Crystal & Space group & System & measured & Method & Remark & Vacuum work function [eV] \\
\hline
Ta2AsP(010) slab & No. 44 & 5.0 Å thick film & - & r²SCAN & - & 4.59 \\
TiTa2C3(001) slab & No. 71 & 14.0 Å thick film & - & LDA & - & 4.33 \\
CoReSi2(001) slab & No. 4 & 9.3 Å thick film & - & PBEsol & - & 4.47 \\
hcp Ru & P63/mmc & (0001) surface, 8.5 Å film & work function 5.52 eV (single crystal, (0001) face, photoemission) & MS2 & - & 5.05 \\
MoCoS2Se2 & No. 8 & ultrathin sheet, 2-layer stack & - & r2SCAN+rVV10 & - & 4.97 \\
FePTe3 & No. 12 & ultrathin sheet, 2-layer stack & - & optB86b-vdW & doubtful & 4.86 \\
Cu & - & slab model of the (111) surface, with a thickness of about 10 Å & - & PBE & - & 4.81 \\
WGeSi(110) slab & No. 107 & 4.6 Å thick film & - & PBE & - & 4.51 \\